Simulation summary

With HISS, we obtain for a 2D sheet of FeYF6 in No. 12 (1-layer-thick film) an electron affinity of 4.83 eV.

Calculations on the (11-20) facet of ordered CaZnSi0.5Ge0.5 in No. 187 (8.4 Å thick film) with HSEsol yield an electron affinity of 3.18 eV.

With DFT-PBEsol, we obtain for the (110) surface of RbUAuTe3 in Cmcm (4.2 Å film) an electron affinity of 3.64 eV.

Calculations on the (100) facet of ScAsS in No. 129 (7.3 Å thick film) with DFT-PBEsol yield an electron affinity of 4.38 eV.

Calculations on the (001) facet of BiLaO4 in No. 15 (10.3 Å thick film) with BLYP yield an electron affinity of 4.58 eV.

Calculations on a 2D sheet of MoSeTe in No. 58 (1-layer-thick film) with r2SCAN+D3(BJ) yield an electron affinity of 3.82 eV.

Calculations on a 2D sheet of ordered PtS0.5SeTe0.5 in No. 4 (layer count 2) with mTASK (remark: doubtful) yield an electron affinity of 4.02 eV.

With DFT-HSE06, we obtain for the (110) facet of Ag2GeS2Se in No. 36 (12.0 Å thick film) an electron affinity of 4.26 eV.

Calculations on the (010) facet of cobaltite (CoAsS) (5.5 Å thick film) with HSEsol yield an electron affinity of 4.46 eV.

With DFT-PBEsol, we obtain for the (100) facet of TaNa2CsS4 in No. 121 (14.4 Å thick film) an electron affinity of 3.68 eV.

Calculations on a sheet of TiSnS3Se in Pm (1 layer) with rev-vdW-DF2 (remark: doubtful) yield an electron affinity of 5.84 eV.

With DFT-r2SCAN, we obtain for the (10-10) facet of ordered PbS0.5Se0.25Te0.25 in No. 166 (5.0 Å thick film) an electron affinity of 3.83 eV.

With DFT-r2SCAN, we obtain for the (11-20) facet of ordered Cd0.4Hg0.6S0.4Te0.6 in No. 160 (8.8 Å thick film) an electron affinity of 4.22 eV.

With DFT-r2SCAN, we obtain for the (11-20) surface of Ca2NCl in P63/mmc (3.6 Å film) an electron affinity of 1.39 eV.

With WC, we obtain for the (100) facet of ordered PbSe0.5Te0.5 in No. 31 (6.8 Å thick film) an electron affinity of 4.05 eV.

With r2SCAN+rVV10, we obtain for the (101) facet of Sn3La4Sr2O2 in No. 139 (9.7 Å thick film) an electron affinity of 2.43 eV.